DFT results

[HSE06] InNaGe₂Cl₈ in P1̄: calculated smallest direct band-gap energy E_g,dir = 3.79 eV, calculated band gap with SOC = 3.75 eV
[HSE06] Rb₂Nd(NO₃)₅·4H₂O in Cc (remark: 4f levels left out): calculated smallest direct band-gap energy E_g,dir = 5.65 eV
[HSE06] MoInCa₂O₆ in P2₁/c: calculated smallest direct band-gap energy E_g,dir = 1.96 eV
[r²SCAN+rVV10] Hg(CF3SO3)2·2H2O in P-1: calculated smallest direct band-gap energy E_g,dir = 4.18 eV, calculated band gap with SOC = 4.14 eV
[HSE06] MoAc₂SbO₈ in P1̄: calculated smallest direct band-gap energy E_g,dir = 2.78 eV
[HSE06] Ga₂CoNa₂O₆ in C2/m: calculated smallest direct band-gap energy E_g,dir = 3.11 eV
[HSE06] SrCo2(AsO4)2 in P-1: calculated smallest direct band-gap energy E_g,dir = 4.11 eV
[HSE06] C₄H₄O₄ in Pc: calculated smallest direct band-gap energy E_g,dir = 4.58 eV, calculated band gap with SOC = 4.33 eV